First-principles data

the gas-phase dissociative ionization e⁻ + SiCl(NH2)3 → SiCl(NH2)2⁺ + NH2 + 2 e⁻ / CCSD(T)//ωB97X-D3(BJ) (remark: not checked against measurements) / thermodynamic threshold energy at 0 K: 10.96 eV
the gas-phase dissociative ionization e⁻ + RuBr(CO)4 → RuBr(CO)3⁺ + CO + 2 e⁻ / ωB97M-V//ωB97X-D3(BJ) (remark: not checked against measurements) / thermodynamic threshold energy at 0 K: 8.94 eV